Simulation summary

crystal & case & theory & remark & result \\
\hline
amorphous Si3N4 with 4.3 F and 4.3 NH per nm² & C atom (bonded to H and 2 C; one of 3 alike) of intact adsorbed pyridine, coverage 0.86 per nm² & r²SCAN ΔSCF on r²SCAN+rVV10 geometries & not checked against measurements; one small patch, and a learned potential made the glass; the surface is metastable, as it has a lower form; less sure, as electrons probably drifted into a level that the hole pulls down & C 1s core-level shift relative to C bonded to H and 2 C in gas-phase pyridine, averaged over 3 such atoms 0.39 eV; final-state (screening) part of the C 1s shift (relative to C bonded to H and 2 C in gaseous pyridine, a mean over 3 such atoms) -1.22 eV \\
hydroxylated β-Ga$_{2}$O$_{3}$(010) (5.8 terminal OH/nm², 5.8 bridging OH/nm²) & C atom (in C9H21O3Ti; bonded to H, O and 2 C; C-O 1.44 Å, C-C 1.51 to 1.52 Å; one of 2 alike) of the adsorbed product of the step O-H* + Ti(OiPr)4 → O-Ti(OiPr)3* + iPrOH, adsorbate coverage of 0.73 per nm² & HSE06 ΔSCF on r²SCAN+rVV10 geometries & not checked against measurements; the product may have lower forms & core-level C 1s binding-energy shift (relative to C bonded to H, O and 2 C in gaseous Ti(OiPr)4) -0.54 eV \\
Si(100)-(2×1), with one Cl on each dimer atom & C atom (in CH3; bonded to 3 H, and to Si of the surface) of reacted ZnMe2 (split into CH3ClZn (with Cl from the slab, with no bond to the surface) and CH3 (on Si)), coverage 0.85 per nm² & r²SCAN ΔSCF on r²SCAN+rVV10 geometries & not checked against measurements; other products may be lower & core-level C 1s binding-energy shift (relative to C bonded to 3 H and Zn in gaseous ZnMe2) -0.32 eV; initial-state part of the C 1s shift (relative to C bonded to 3 H and Zn in gaseous ZnMe2) 1.61 eV; final-state (screening) part of the C 1s shift (relative to C bonded to 3 H and Zn in gaseous ZnMe2) -1.93 eV \\
nitrided SiO2 on 4H-SiC(11-20) & C atom (bonded to 1 C at 1.67 Å and 3 Si at 1.93 to 1.94 Å; bonded to the added C; 5.1 Å into the 4H-SiC from the interface) at C on Si's site (charge 0; 3.7 Å into the 4H-SiC from the interface) in a stack & r²SCAN ΔSCF on HSE06 geometries & atoms' shifts narrowly missed their lab check; one small model of the interface & C 1s BE shift (reference: mean peak position inside defect-free 4H-SiC) 0.73 eV \\
bare Rh(111) slab & C atom (bonded to H and 2 C, and to Rh of the surface; one of 3 alike) of intact adsorbed pyridine, adsorbate coverage of 1.01 per nm² & r²SCAN ΔSCF on r²SCAN+rVV10 geometries & not checked against measurements & core-level C 1s binding-energy shift (relative to C bonded to H and 2 C in gaseous pyridine, a mean over 3 such atoms, after adding the adsorbate-free surface's work function) -1.51 eV; initial-state part of the C 1s shift (relative to C bonded to H and 2 C in gaseous pyridine, a mean over 3 such atoms, after adding the adsorbate-free surface's work function) 1.46 eV; final-state (screening) part of the C 1s shift (relative to C bonded to H and 2 C in gaseous pyridine, a mean over 3 such atoms, after adding the adsorbate-free surface's work function) -2.97 eV \\
clean wz-ZnO(10$\bar{1}$0) surface & C atom (bonded to 3 H and C) of intact adsorbed EtOH, adsorbate coverage of 0.75 per nm² & PBEsol ΔSCF on r²SCAN+rVV10 geometries & not checked against measurements & core-level C 1s binding-energy shift relative to C bonded to 3 H and C in gaseous EtOH -0.61 eV \\
pristine ($\bar{1}$11) facet of m-ZrO$_{2}$ & C atom (in C5HF6O2; bonded to O and 2 C; one of 2 alike) of reacted hexafluoroacetylacetone (enol) (split into C5HF6O2 (on Zr) and H (on O)), adsorbate coverage of 0.75 per nm² & PBEsol ΔSCF on r²SCAN+rVV10 geometries & not checked against measurements; other products may be lower; less sure, as electrons probably drifted into a level that the hole pulls down & core-level C 1s binding-energy shift (relative to C bonded to O and 2 C in gaseous Hhfac, a mean over 2 such atoms) -1.52 eV \\
clean (0001)-oriented α-Al$_{2}$O$_{3}$ surface & C atom (bonded to H, 2 C and N; one of 2 alike) of intact adsorbed SiH3(NiPr2), adsorbate coverage of 0.73 per nm² & r²SCAN ΔSCF on r²SCAN+rVV10 geometries & not checked against measurements; at best metastable, as a reacted form is lower & core-level C 1s binding-energy shift (relative to C bonded to H, N and 2 C in gaseous SiH3(NiPr2)) -0.16 eV \\
(0001) face of hexagonal-phase La$_{2}$O$_{3}$ after hydroxylation, with OH at an areal density of 10.0 nm⁻² & C atom (bonded to H and 2 C; one of 5 alike) of intact adsorbed aniline, adsorbate coverage of 0.83 per nm² & HSE06 ΔSCF on r²SCAN+rVV10 geometries & not checked against measurements; one of several forms of this termination; the surface is metastable, as it has a lower form; a bond of the surface opens; a little less sure, as it converged slowly & core-electron binding-energy shift of C 1s relative to C bonded to H and 2 C in aniline vapour, averaged over 5 such atoms -0.96 eV \\
bare monoclinic HfO2(001) & C atom (bonded to 2 C and F) of intact adsorbed hexafluorobutadiene, coverage 0.95 per nm² & PBEsol ΔSCF on r²SCAN+rVV10 geometries & not checked against measurements; the surface is metastable, as it has a lower form; at best metastable, as a reacted form is lower; a bond of the surface opens & core-level C 1s binding-energy shift relative to C bonded to 2 C and F in gaseous C$_{4}$F$_{6}$ -1.35 eV \\
bare Mo(110) slab & C atom (bonded to H and 2 C, and to Mo of the surface; one of 2 alike) of intact adsorbed MgCp2, adsorbate coverage of 0.89 per nm² & RPBE ΔSCF on r²SCAN+rVV10 geometries & not checked against measurements; partly dissociated, with a bond stretched by over 18% & core-level C 1s binding-energy shift (relative to C bonded to H, 2 C and Mg in gaseous MgCp2, after adding the adsorbate-free surface's work function) -1.37 eV \\
clean AlN(10$\bar{1}$0) surface & C atom (bonded to O and Mo, and to N of the surface; C-O 1.33 Å, C-Mo 2.22 Å, C-surface N 1.35 Å) of intact adsorbed Mo(CO)6, adsorbate coverage of 1.08 per nm² & r²SCAN ΔSCF on r²SCAN+rVV10 geometries & not checked against measurements; a bond of the surface opens; less sure, as electrons probably drifted into a level that the hole pulls down & C 1s binding energy shift referenced to the C bonded to O and Mo in gas-phase hexacarbonylmolybdenum -2.54 eV; final-state (screening) part of the C 1s shift (relative to C bonded to O and Mo in gaseous hexacarbonylmolybdenum) -1.79 eV \\
α-cristobalite SiO$_{2}$(101) surface with 2.4 OSi(CH3)3 and 2.4 OH groups per nm² & C atom (in a molecule with no bond to the surface; bonded to 3 H and N; C-N 1.45 Å; one of 7 alike) of intact adsorbed Sn(NMe2)4, adsorbate coverage of 0.61 per nm² & HSE06 ΔSCF on r²SCAN+rVV10 geometries & not checked against measurements; one of several forms of this termination; at best metastable, as a reacted form is lower & ΔBE(C 1s) relative to C bound to 3 H and N in TDMASn vapor -0.50 eV \\
bare Cu(111) slab & C atom (bonded to 3 H and C; one of 2 alike) of intact adsorbed SiH3(NEt2), adsorbate coverage of 1.14 per nm² & PBEsol ΔSCF on r²SCAN+rVV10 geometries & not checked against measurements; the hole is probably overscreened in this small cell & core-level C 1s binding-energy shift (relative to C bonded to 3 H and C in gaseous SiH3(NEt2), after adding the adsorbate-free surface's work function) -0.81 eV \\
OH-terminated amorphous Ta$_{2}$O$_{5}$ (4.7 OH nm⁻²) & C atom (in C3H7AlO; bonded to 3 H and C; 1.6 Å above the adsorbate-free surface's top heavy atom) of the adsorbed product of the step O-H* + O-AlMe(OiPr)* → (O)2Al(OiPr)* + CH4 (earlier: AlMe2(OiPr) monomer binds at O-H and loses Me as CH4), adsorbate coverage of 0.79 per nm² & HSE06 ΔSCF on r²SCAN+rVV10 geometries & not checked against measurements; one small patch, and a learned potential made the glass; the surface is metastable, as it has a lower form; the product may have lower forms & C 1s binding energy minus that of C bonded to 3 H and one C in gaseous AlMe2(OiPr) -0.52 eV \\
TiO$_{2}$(101) (anatase, clean surface) & C atom (bonded to 2 O and C) of intact adsorbed EtCOOH, adsorbate coverage of 0.86 per nm² & PBEsol ΔSCF on r²SCAN+rVV10 geometries & not checked against measurements; less sure, as electrons probably drifted into a level that the hole pulls down & C 1s CLS vs. C bonded to 2 O and C in gas-phase propionic acid -0.34 eV \\
bare Ta(110) slab & C atom (bonded to 3 H and Si; one of 2 alike) of intact adsorbed SiMe2(NMe2)2, adsorbate coverage of 0.81 per nm² & PBEsol ΔSCF on r²SCAN+rVV10 geometries & not checked against measurements; at best metastable, as a reacted form is lower & C 1s CLS (reference: C bonded to 3 H and Si in gaseous BDMADMS, adsorbate-free surface WF added) -0.10 eV \\
OH-terminated amorphous InGaZnO$_{4}$ (6.9 OH nm⁻²) & C atom (in C4H13N2OZr; bonded to 3 H and N; one of 4 alike) of the adsorbed product of the step O-Zr(NMe2)3* + H2O → O-Zr(NMe2)2(OH)* + HNMe2 (earlier: Zr(NMe2)4 binds at O-H and loses NMe2 as HNMe2), adsorbate coverage of 0.86 per nm² & PBEsol ΔSCF on r²SCAN+rVV10 geometries & not checked against measurements; one small patch, and a learned potential made the glass; the surface is metastable, as it has a lower form; the product may have lower forms & C 1s core-level shift (CLS) vs. gas-phase Zr(NMe2)4 C bonded to 3 H and N, mean of 8 alike atoms -0.35 eV \\
bare Ir(111) slab & C atom (in C7H9; bonded to H and 2 C, and to Ir of the surface; C-C 1.44 to 1.48 Å, C-surface Ir 2.19 Å; one of 3 alike) of the adsorbed product of the step Ru(EtCp)2 → Ru(EtCp)* + EtCp*, adsorbate coverage of 0.98 per nm² & RPBE ΔSCF on r²SCAN+rVV10 geometries & not checked against measurements; the product may have lower forms & core-level C 1s binding-energy shift (relative to C bonded to H, 2 C and Ru in gaseous Ru(EtCp)2, the lower in binding energy of 2 such, after adding the adsorbate-free surface's work function) -0.11 eV \\
clean GaAs(110) surface & C atom (bonded to H and 2 C; one of 2 alike) of intact adsorbed MgCp2, adsorbate coverage of 0.74 per nm² & r²SCAN ΔSCF on r²SCAN+rVV10 geometries & not checked against measurements; partly dissociated, with a bond stretched by over 18% & ΔBE(C 1s) vs. C bonded to H, 2 C and Mg in MgCp2(g) -1.17 eV; initial-state C 1s CLS vs. C bonded to H, 2 C and Mg in gas-phase MgCp2 0.77 eV; screening contribution to the C 1s CLS with respect to C bonded to H, 2 C and Mg in MgCp2(g) -1.94 eV \\
Ru(0001)-(2×2) with 0.25 ML of O in hcp sites & C atom (bonded to H, 2 C and Hf; one of 8 alike) of intact adsorbed Hf(MeCp)2Me(OMe), adsorbate coverage of 0.57 per nm² & r²SCAN ΔSCF on r²SCAN+rVV10 geometries & not checked against measurements; at best metastable, as a reacted form is lower & core-level C 1s binding-energy shift (relative to C bonded to H, 2 C and Hf in gaseous Hf(MeCp)2Me(OMe), a mean over 8 such atoms, after adding the adsorbate-free surface's work function) -0.12 eV; initial-state part of the C 1s shift (relative to C bonded to H, 2 C and Hf in gaseous Hf(MeCp)2Me(OMe), a mean over 8 such atoms, after adding the adsorbate-free surface's work function) 1.41 eV; final-state (screening) part of the C 1s shift (relative to C bonded to H, 2 C and Hf in gaseous Hf(MeCp)2Me(OMe), a mean over 8 such atoms, after adding the adsorbate-free surface's work function) -1.53 eV \\
dimerized Ge(100) (2×1) fully covered by OH/H pairs, one per dimer, with the OH groups in line along one side of the row & C atom (in C6H18N3Zr; bonded to 3 H and N; one of 6 alike) of the adsorbed product of the step O-H* + Zr(NMe2)4 → O-Zr(NMe2)3* + HNMe2, adsorbate coverage of 0.78 per nm² & r²SCAN ΔSCF on r²SCAN+rVV10 geometries & not checked against measurements; the product may have lower forms & C 1s core-level shift (CLS) vs. gas-phase Zr(NMe2)4 C bonded to 3 H and N, mean of 8 alike atoms -0.53 eV; initial-state part of the C 1s shift (relative to C bonded to 3 H and N in gaseous Zr(NMe2)4, a mean over 8 such atoms) 0.45 eV; core-hole screening (final-state) term of the C 1s binding energy shift w.r.t. C with 3 H and one N neighbors in gas-phase TDMAZ, a mean over 8 such atoms -0.98 eV \\
bare NiSi (010) substrate (Pnma axes, b < a, c) & C atom (bonded to 3 H and N; C-N 1.48 Å; one of 2 alike) of intact adsorbed Ta(NMe2)5, adsorbate coverage of 0.44 per nm² & RPBE ΔSCF on r²SCAN+rVV10 geometries & not checked against measurements; the thin slab distorts; the surface is metastable, as it has a lower form; at best metastable, as a reacted form is lower & C 1s binding energy plus the adsorbate-free surface's work function, minus the 1s binding energy of C bonded to 3 H and N in gas-phase Ta(NMe2)5 -0.47 eV \\
bare W(110) slab & C atom (in CH3; bonded to 3 H, and to 3 W of the surface) of the adsorbed product of the step InMe3 → InMe2* + Me*, adsorbate coverage of 0.88 per nm² & PBEsol ΔSCF on r²SCAN+rVV10 geometries & not checked against measurements; the product may have lower forms & C 1s CLS (ref.: C bonded to 3 H and In in InMe3 gas, WF of adsorbate-free surface added) 0.00 eV \\